Simulation summary

Q: What does SevenNet-l3i5 (machine-learned potential) give for Nb3Co2RuSi3 [P3m1]?
A: The V/N is 16 Å³ per atom.